Task: estimate the r²SCAN+rVV10 result for monoclinic TaTe₃ (P2₁/m, monoclinic).
Answer: single-crystal elastic constant C46 1.0 GPa

Task: estimate the DFT (r2SCAN) result for tetragonal Ac₂HfO₂N₂ (I4/mmm, tetragonal).
Answer: energy separation between the two highest valence bands 0.00 eV

Q: What does r²SCAN+U give for DyMn2O5 (Pbam)?
A: The electron DOS mass m_de is 4.7 m₀, the effective density of states in the conduction band at 300 K is 2.6e+20 cm⁻³, the spacing of the two lowest conduction bands in the spin channel of the CBM is 0.00 eV, the hole mass is 6.4 m₀, the hole density-of-states effective mass is 6.8 m₀ and the valence band effective density of states N_v at 300 K is 4.4e+20 cm⁻³.

Task: estimate the DFT (r2SCAN) result for orthorhombic Mg₂NiCuGe₂ (Ibam, orthorhombic).
Answer: electric field gradient (EFG) V_zz at magnesium nuclei -0.91 ×10²¹ V/m², quadrupole asymmetry parameter for magnesium 0.02, magnitude of C_Q(Mg) 4.36 MHz, frequency of the uppermost Mg NQR line 1.31 MHz, electric field gradient (EFG) V_zz at nickel nuclei 0.67 ×10²¹ V/m² and quadrupole asymmetry parameter for nickel 0.85